Calculated properties

Calculations on a neutral copper vacancy (V_Cu) (site 2 of 3) in PtCu₃Al₆ [P3m1] (supercell size: 30 atoms) with r2SCAN yield a density of states within about 0.4 eV of the Fermi level of 0.233 states/eV per atom.

With PBE+D3(BJ), we obtain for Bi4AsTe3SeBr [Cm] a density of 7.730 g/cm³, a mean distance to the nearest neighbour of 2.954 Å, a lattice constant a of 19.73 Å, a lattice constant b of 4.273 Å, a lattice constant c of 7.454 Å and a β of the conventional cell of 96.72 °.

With PBEsol, we obtain for MnZnSe₂(112̄0) surface [P3m1] (8.1 Å thick film) an ionization potential of 4.97 eV.

With SevenNet-0 (machine-learned potential), we obtain for Rh3Co7Ru2 [P321] a formation energy of 0.10 eV/atom.